Q: What does r2SCAN give for an In atom (bonded to 6 O; 3.84 Å from the defect) at an O vacancy with one H 3.0 Å away (charge -1; as H on metal; the missing O was bonded to 1 In and 2 Zn; the metals nearest to the vacant site are In at 1.5 Å, Zn at 1.7 Å, Zn at 2.6 Å, Ga at 3.1 Å and Zn at 3.1 Å) in amorphous InGaZnO_x (In/Ga/Zn molar ratio 1/1/4) (remark: such values missed their lab check, which had only other elements; a learned potential made the glass; metals trap two of the electrons, and in HSE06 such forms are almost never as stable as charge +1)?
A: The quadrupole coupling C_Q of ¹¹⁵In is 99 MHz and the field-gradient asymmetry η is 0.69.

Task: estimate the r2SCAN result for InSb (F-43m) with Sn replacing 1.56% of the In atoms (2.3×10²⁰ cm⁻³) (without spin-orbit coupling, r2SCAN+rVV10 cell size and shape kept as before doping, periodically spaced neutral dopants) (remark: not checked against measurements).
Answer: shift of the valence band edge on doping (aligned at the host's cores) -0.019 eV, spectral weight kept by the valence band edge 100 %, share of the valence band edge on Sn 0.2 %, shift of the conduction band edge on doping (aligned at the host's cores) -0.060 eV, spectral weight kept by the conduction band edge 96 % and share of the conduction band edge on Sn 1.8 %

Q: What does r2SCAN give for an H atom (neighbours Ga at 1.60 Å (which has 3 O), Zn at 1.82 Å (3 O); nearest O at 2.54 and 2.64 Å) at an O vacancy with one H 2.2 Å away (charge -1; as H on metal; the missing O was bonded to 3 Ga; the metals nearest to the vacant site are Ga at 1.6 Å, Ga at 1.6 Å, Ga at 2.5 Å, Ga at 3.2 Å and Ga at 3.3 Å) in amorphous InGaZnO_x (In/Ga/Zn molar ratio 1/3/2) (remark: such values missed their lab check, which had only other elements; a learned potential made the glass; metals trap two of the electrons, and in HSE06 such forms are almost never as stable as charge +1)?
A: The quadrupole coupling C_Q of ²H is 0.072 MHz and the field-gradient asymmetry η is 0.32.

Task: estimate the RPBE result for SiO2 [P42/mnm] (rutile-type structure, in tension along [001], other stresses relaxed).
Answer: true tensile stress (at 15% tensile strain) 48.8 GPa

Task: estimate the transition-state theory on HSE06//r²SCAN+rVV10 with r²SCAN+rVV10's prefactor result for a single Zn adatom on monolayer WSe2 (remark: the same calculation in r2SCAN+rVV10 missed its lab check on barriers; only a scale, as the barrier is under 3 kT).
Answer: rate per path of hopping in the easiest direction (25 °C) 3.5e+11 s⁻¹, rate per path of hopping in the easiest direction (100 °C) 3.9e+11 s⁻¹, rate per path of hopping in the easiest direction (250 °C) 4.4e+11 s⁻¹ and rate per path of hopping in the easiest direction (400 °C) 4.7e+11 s⁻¹

Q: What does r2SCAN give for an O atom (bonded to 3 Ga; 3.87 Å from the defect) at interstitial H (charge -1; as a hydroxyl; nearest metals Ga at 2.3 Å, Ga at 2.5 Å, Ga at 2.5 Å, Ga at 2.6 Å and Ga at 2.7 Å) in amorphous InGaZnO_x (In/Ga/Zn molar ratio 1/4/1) (remark: such values missed their lab check; a learned potential made the glass; it may ionize in a larger cell; metals trap two of the electrons, and in HSE06 such forms are almost never as stable as charge +1)?
A: The quadrupole coupling C_Q of ¹⁷O is 5.28 MHz and the field-gradient asymmetry η is 0.24.

Q: What does binary-encounter-Bethe (BEB) theory on G0W0 levels//ωB97X-D3(BJ) give for gaseous GeMe(OH) (name: hydroxo(methyl)germanium) (remark: not checked against measurements)?
A: The total electron-impact ionization cross section at 70 eV is 9.01 Å², the total electron-impact ionization cross section at 100 eV is 8.67 Å², the total electron-impact ionization cross section at 200 eV is 6.79 Å², the total electron-impact ionization cross section at 500 eV is 3.94 Å² and the total electron-impact ionization cross section at 1000 eV is 2.38 Å².

Task: estimate the DD-PBE0 on HSE06 geometries result for Al on Ge's site next to a vacancy of O in alpha-quartz GeO2 [P3121] (charge 0, spin 1/2, about C1 symmetry, nucleus: Ge with 4 O at 1.73 to 1.75 Å, 3.17 Å from the atom with the most spin).
Answer: quadrupole coupling eQVzz/h of ⁷³Ge 10.6 MHz and net spin on the atom (in its Voronoi cell) 0.012 electrons

Task: estimate the RPBE on r²SCAN geometries result for a substitutional Cr impurity at the Ta site in hexagonal tantalum disilicide (TaSi2) [P6222].
Answer: magnetic moment of Cr 0.54 μB

Task: estimate the r²SCAN+rVV10 result for the reaction WCl5 → WCl4* + Cl* (dissociative adsorption) on bare Pt(111) (1.07 nm² cell) (remark: not checked against measurements; its electronic state is in doubt).
Answer: adsorption energy before reaction (negative if bound) -2.95 eV, reaction energy (from the separated reactants to the product) -3.39 eV and reaction energy (from the separated reactants to the product, at the best site found) -3.44 eV

Q: What does rev-vdW-DF2 give for SiH3SiH2 adsorbed on Si-terminated IrSi(011) (axes b < a < c) precovered with 2.5 CH2CHCH2 per nm² (in-plane cell area 1.57 nm²) (remark: this method missed its lab check on clean surfaces)?
A: The formation energy (against SiH4(g) and H2(g)) is -1.62 eV.

Task: estimate the HSE06 result for interstitial Ni in baddeleyite-type hafnium dioxide (M_tot = 1 μ_B at q = +3, M_tot = 0 μ_B at q = +2) (remark: the host also self-traps holes; such energies were too low in their lab check).
Answer: vertical photoionization energy (hole release from charge +3) 1.48 eV

Task: estimate the rev-vdW-DF2 result for adsorbed Rh(CH2CHCH2)(CH2CHCH) on Rh(100).
Answer: shortest bond from adsorbate Rh to surface Rh 2.53 Å, shortest bond from adsorbate C to surface Rh 2.03 Å, longest Rh-C bond length within the adsorbate 2.08 Å and longest C-C bond length within the adsorbate 1.47 Å

Q: What does r²SCAN ΔSCF give for a pair made of a substitutional Hf impurity at the Y site and an Y-site vacancy in bixbyite yttrium(III) oxide (charge -2, on the Y site with 6 O at 2.28 Å and the Y site with 6 O at 2.25 to 2.33 Å, atom: O with 1 Hf at 2.07 Å, 2 Y at 2.18 to 2.19 Å and 1 O at 2.69 Å, 2.1 Å from the defect) (remark: such values missed their lab check)?
A: The core-level O 1s binding-energy shift (relative to the perfect crystal) is -0.77 eV, the initial-state part of the O 1s shift (relative to the perfect crystal) is -0.78 eV and the final-state (screening) part of the O 1s shift (relative to the perfect crystal) is 0.01 eV.

Task: estimate the RPBE result for Y in hcp Ru at the symmetric tilt grain boundary with boundary plane (10-12) and rotation axis [1-210] (solute coverage of one atom per 0.69 nm²) (remark: only its sign in r2SCAN was checked against measurements).
Answer: Rice-Wang change in the work of separation per solute atom (negative if embrittling) (solute at its most stable site on either fracture surface) -2.17 eV

Task: estimate the rev-vdW-DF2 result for CH3CH(ads) → CH3C(ads) + H(ads) on NiSi(010) (Ni/Si termination, b < a < c) (remark: this method missed its lab check).
Answer: activation barrier from the adsorbed reactant 0.82 eV

Q: What does RPBE//rev-vdW-DF2 give for the reaction ZrCp2Cl2* + H* → ZrCpCl2* + CpH* on Si-terminated ZrSi2(021) (axes c < a < b) (remark: this method puts whole depositions too far uphill)?
A: The reaction energy (each species adsorbed separately) is -0.62 eV.

Q: What does optB88-vdW//rev-vdW-DF2 give for SiBrCl(ads) → SiCl(ads) + Br(ads) on tetragonal MoSi2(110) (Mo/Si termination) (remark: not checked against measurements)?
A: The reaction energy (each species adsorbed separately) is -0.34 eV.

Q: What does HSE06 give for a substitutional La impurity at the Hf site in hafnium zirconate (HfZrO4) [Pc] (M_tot = 1 μ_B at q = 0, M_tot = 0 μ_B at q = -1) (remark: the same atoms are lower as another defect; the host also self-traps holes; such energies were too low in their lab check)?
A: The vertical photoionization energy (hole release from charge 0) is 2.19 eV.

Q: What does r2SCAN give for the oxygen vacancy after N addition in the near-interface region of Al2O3 (amorphous) on In2O3(001) (bixbyite) (1.2 Å deep in a-Al2O3, measured from interface 1) (remark: one site in one model; a metastable level in HSE06; includes a wider rearrangement of the stack; the same calculation in HSE06 missed its lab check)?
A: The transition level above valence band of bixbyite In2O3 (+4/+3) is 1.22 eV and the transition level above valence band of bixbyite In2O3 (+3/+2) is 0.59 eV.

Q: What does r2SCAN give for a single interstitial Ti atom in a-Al2O3 (defect charge +4, energetically preferred site of each cell, arithmetic mean over cells) (remark: this method missed its lab check; a learned potential made the glass)?
A: The distance from Ti to its nearest atom is 1.79 Å.

Q: What does r2SCAN give for Ar hopping between interstitial positions in hexagonal pentatitanium trisilicide (Ti5Si3) [P63/mcm] (at the highest saddle for 3D diffusion, Ar coordinated by 5 Ti and 2 Si, host Ti/Si displaced off lattice sites) (remark: rough, from a coarse k-mesh)?
A: The relaxation volume is 25.3 Å³.

Task: estimate the r2SCAN result for an O atom (bonded to 3 Ga; 3.20 Å from the defect) at an O vacancy holding two H (charge +2; as one H on metal and a hydroxyl; the missing O was bonded to 3 Ga; nearest metals Ga at 1.8 Å, Ga at 1.8 Å, Ga at 2.3 Å, Ga at 2.9 Å and Ga at 3.3 Å) in amorphous Ga2O3 (remark: not checked against measurements; a learned potential made the glass; without the cell's charged background, about 0.2 eV higher per unit of positive charge; with the core hole its sign may differ).
Answer: initial-state O 1s binding-energy shift (relative to its element's mean in the defect-free film) -0.35 eV and initial-state O 1s binding-energy shift (relative to the same atom without the defect) 0.26 eV

Q: What does r²SCAN+rVV10 give for the reaction O-Ti(OiPr)3* + O → O-Ti(OiPr)2(OCMe2)* + OH (hydrogen abstraction by a radical; following O-H* + Ti(OiPr)4 → O-Ti(OiPr)3* + iPrOH; the grafted Ti is bonded to one O and one OH of the surface) on hydroxylated anatase TiO2(001), with 4.7 terminal OH per nm² (1.28 nm² cell) (remark: not checked against measurements; its electronic state is in doubt)?
A: The reaction energy (from the separated reactants to the separated products) is -1.64 eV.

Task: estimate the r2SCAN result for a pair made of a substitutional N impurity at the O site and an O-site vacancy in cubic dicopper oxide (Cu2O) [Pn-3m] (charge -1, Cs but nearly C3v symmetry, local vibrational mode: the highest of 3) (remark: its lab check passed, but had no case like this; the structure may be metastable in r2SCAN).
Answer: harmonic wavenumber 713 cm-1 and harmonic wavenumber (¹⁵N in place of ¹⁴N at the defect's N) 694 cm-1

Task: estimate the r2SCAN result for an O atom (bonded to 1 In and 2 Ga; 2.81 Å from the defect) at interstitial H (charge +1; as a hydroxyl; nearest metals Ga at 2.4 Å, In at 2.5 Å, Zn at 2.6 Å, Zn at 2.7 Å and In at 3.2 Å) in amorphous InGaZnO_x (In/Ga/Zn molar ratio 2/1/3) (remark: not checked against measurements; a learned potential made the glass; includes a lasting rearrangement of the glass; without the cell's charged background, about 0.2 eV higher per unit of positive charge; with the core hole its sign may differ).
Answer: initial-state O 1s binding-energy shift (relative to its element's mean in the defect-free film) 0.17 eV and initial-state O 1s binding-energy shift (relative to the same atom without the defect) 0.08 eV

Task: estimate the HSE06 on r²SCAN geometries result for a single interstitial Co atom in a-ZrSiO4 (-1 charge state, Fermi level at the middle of the gap, averaged over supercells using the most stable site in each) (remark: not checked against measurements; a learned potential made the glass; this method may prefer other sites).
Answer: solution energy (against a free Co atom) 0.77 eV

Task: estimate the r²SCAN+rVV10 result for a surface Zr atom (bonded to 6 O, and to S of the adsorbate; 1.1 Å below the adsorbate-free surface's top heavy atom) beside intact adsorbed H2S on bare monoclinic ZrO2(-111) (coverage 0.75 per nm²) (remark: at best metastable, as a reacted form is lower).
Answer: shortest bond length Zr-O 2.08 Å, longest bond length Zr-O 2.30 Å and bond length Zr-S (to the adsorbate) 2.85 Å

Q: What does a mean-field microkinetic model on r²SCAN+rVV10//rev-vdW-DF2 (worse than guessing on published processes) give for the MoI4/CH3CH2OH thermal ALD process for Mo on Mo(110) (doses: 10 Pa for 2 s then 100 Pa for 10 s, with 5 s purges) (remark: this model missed its lab check; no growth of Mo, with solid C favoured; that may be false, as this functional puts deposition too far uphill)?
A: The net Mo growth per cycle (300 °C) is 0.021 atoms/nm².

Task: estimate the r²SCAN+rVV10 result for a Si atom (bonded to 3 H and N) of intact adsorbed SiH3(NMe2) on pristine CoSi2(111) terminated by a complete Si–Co–Si triple layer (coverage 0.91 × 10¹⁴ cm⁻²) (remark: at best metastable, as a reacted form is lower).
Answer: shortest bond length Si-H 1.47 Å, longest bond length Si-H 1.49 Å, bond length Si-N 1.82 Å and height above the adsorbate-free surface's top heavy atom 2.8 Å

Task: estimate the transition-state theory on PBEsol with r²SCAN+rVV10's prefactor result for a lone Al atom adsorbed on Au(111) with both in-plane lattice constants expanded by 3% (remark: not checked against measurements; the adatom is metastable, as it's lower once it enters or rearranges the surface).
Answer: rate per path of hopping in the easiest direction (25 °C) 5.3e+10 s⁻¹ and rate per path of hopping in the easiest direction (100 °C) 1.3e+11 s⁻¹

Task: estimate the DD-PBE0 on HSE06 geometries result for a pair made of a substitutional Mg impurity at the Al site and a substitutional Zr impurity at the Al site in wurtzite aluminium nitride (charge -1, spin 1/2, about Cs symmetry, nucleus: Zr with 5 N at 1.99 to 2.73 Å, part of the defect and with the most spin).
Answer: net spin on the atom (in its Voronoi cell) 0.616 electrons